| Compound | Space group | System | Theory | Largest spin moment on one atom [μB] |
|---|---|---|---|---|
| YFeF$_6$ | C2/m | (1 0 0) surface plane, film 7.9 angstroms in thickness | hybrid DFT (HSE06) | 4.349 |